Simulation summary

transition-state theory on PBEsol with r²SCAN+rVV10's prefactor predicts that Zn_1 on W(100) (remark: the same calculation in r2SCAN+rVV10 missed its lab check on barriers) has a hop frequency per pathway in the second easiest direction at 25 °C of 0.0016 s⁻¹, a hop frequency per pathway in the second easiest direction at 100 °C of 2.2 s⁻¹, a hop frequency per pathway in the second easiest direction at 250 °C of 8500 s⁻¹ and a hop frequency per pathway in the second easiest direction at 400 °C of 840000 s⁻¹.